Calculated properties

Calculations on the vacancy-Li pair (V_O–Li_Zn) in wurtzite ZnO (charge 0, spin 1/2, about Cs symmetry) with PBEsol on HSE06 geometries (remark: this charge is never the stable one) yield a total lithium spin population of 0.04 electrons, a total oxygen spin population of 0.41 electrons and a total zinc spin population of 0.55 electrons.
Calculations on Fe on Pb's site in Pb2ZrTiO6 (R3m) (on the 3a site with 9 O neighbours at a mean 2.77 Å) with DD-RSH-CAM (remark: a lower state may be missing; this method missed its lab check on levels) yield a ZPL energy for electron capture by the +1 charge state of 2.43 eV, a reorganization energy for electron capture by the q = +1 defect of 0.88 eV, an average phonon energy for electron capture in charge state +1 of 70 meV, a lower bound on the Huang–Rhys factor S for electron capture in charge state +1 of 12.5, a classical CC-diagram barrier to nonradiative electron trapping by a defect of charge +1 of 0.68 eV and an E_em (radiative e⁻ capture, initial charge +1) of 1.55 eV.
Calculations on interstitial Rh in monoclinic HfO2 (P21/c) (charge +2, spin 1/2, about Ci symmetry, nucleus: O with 1 Rh at 2.01 Å and 3 Hf at 2.16 to 2.19 Å, 2.01 Å from the atom with the most spin, mean of 2 alike) with DD-PBE0 on HSE06 geometries yield a Fermi contact hyperfine coupling a_iso of ¹⁷O of -2.30 MHz, a ¹⁷O anisotropic hfi parameter (A∥ − a)/2 of -0.84 MHz, a quadrupolar coupling constant χ of oxygen-17 of -4.71 MHz and an integrated spin magnetization in the atom's Voronoi volume of 0.001 electrons.
Calculations on an O atom (bonded to 3 Ga; to 4 Ga without the defect; 2.93 Å from the defect) at an O vacancy with one H 2.1 Å away (charge -1; as H on metal; the missing O was bonded to 3 Ga; the metals nearest to the vacant site are Ga at 1.5 Å, Ga at 1.7 Å, Ga at 2.5 Å, Ga at 3.5 Å and Zn at 3.5 Å) in a-GaZnO (Ga:Zn = 5:1) with DFT-r2SCAN (remark: not checked against measurements; a learned potential made the glass; metals trap two of the electrons; without the cell's charged background, about 0.2 eV higher per unit of positive charge; with the core hole its sign may differ) yield an initial-state chemical shift of the O 1s binding energy from its mean in the defect-free film of -0.65 eV and an initial-state O 1s core-level shift (CLS) from the same atom's binding energy in the pristine structure of -0.53 eV.
Calculations on gas-phase protolytic ligand exchange between In(CH3)3 and CH3C(O)OH forming In(CH3C(O)O)(CH3)2 and CH4 with r²SCAN-D4//ωB97X-D3(BJ) yield a molar reaction enthalpy Δ_rH at T = 298 K of -170.9 kJ/mol.
With HSE06 on r²SCAN geometries, we obtain for an O atom (bonded to 3 In and 1 Ga; 2.87 Å from the defect) at an O vacancy holding one H (charge +1; as H on metal; the missing O was bonded to 2 In, 1 Ga and 1 Zn; nearest metals Ga at 1.9 Å, In at 2.3 Å, Zn at 2.5 Å, In at 2.7 Å and In at 3.9 Å) in amorphous In-Ga-Zn oxide (In:Ga:Zn = 4:1:1) (remark: such values missed their lab check; a learned potential made the glass) an oxygen-17 quadrupolar coupling C_Q of -5.78 MHz.
With ωB97M-V/SMD//B3LYP-D4, we obtain for the aqueous cleavage of the Si-O bond of Si(C(CH3)3)(CH3)2-OSiH3 (a cluster model of a silylated oxide or low-k film) by F⁻ (3 further explicit waters, etchant at 1 mol/L, associative path) (remark: this method missed its lab check; the change with temperature is unreliable) a ΔG‡(80 °C, largest rise from reactants or any earlier minimum) of 118.0 kJ/mol and a log10 of the per-bond transition state theory rate in s⁻¹ at 80 °C in 1 M etchant of -4.6.
Calculations on gaseous ZrCpH3 (name: (cyclopentadienyl)trihydridozirconium) with binary-encounter-Bethe (BEB) theory on G0W0 levels//ωB97X-D3(BJ) (remark: not checked against measurements) yield a peak value of the total electron ionisation cross-section Q_ion of 18.2 Å² and an E(σ_max) for electron-impact ionization of 68 eV.